Simulation summary

formula; space group; system; method; result
InGa3Te2Se2; No. 8; freestanding sheet, 1 ML; HSE06+D3; cleavage energy E_cl 0.2 J/m2
Ta3Ru2Al; No. 123; -; DFT (PBEsol); mean atomic volume 16 A^3/atom
Pd4P(110) surface; No. 88; 5.4 Å slab; r2SCAN meta-GGA; density of states within about 0.2 eV of the Fermi energy 0.406 states/eV per atom
Cu2CrS4; No. 111; -; vdW-DF-C09; mean atomic volume 19 A^3/atom